We ran r²SCAN+rVV10 on the etch step (*Ge)GeI3 → *GeI + GeI2(g) (GeI2 leaving; once the site has reacted with 2 HI) on H-terminated Ge(111) with one H per top-layer Ge atom (periodic surface cell, 1.25 nm² in area) and found that its equilibrium length of the newly formed Ge-I bond in the optimized product structure is 2.67 Å.